With r2SCAN, we obtain for Pt3Cu2 (space group P-3m1, trigonal) an average volume per atom of 14.0 Å3/atom.